Simulation summary

compound & symmetry & case & theory & result \\
\hline
Heusler Pd₂ZrIn & - & (111) facet & r2SCAN & work function φ 4.5 eV \\
Hf₅N₂ (hafnium nitride) & No. 15 & - & time-dependent r²SCAN & position of the main maximum of −Im(1/ε) in TD-DFT 19.5 eV \\